ordered AlAs0.4Sb0.6 (R-3m, no. 166); HSE06; calculated E_gap 0.00 eV